Mg3Pb3Cu4In4 [Cm], Cm order with 88% unlike pairs by DFT (LDA) → DOS within ~0.4 eV of EF 0.344 states/eV per atom
RuCoSi4 [R-3m, rhombohedral], external pressure of 20 GPa by TPSS → DOS within ~0.4 eV of EF 0.348 states/eV per atom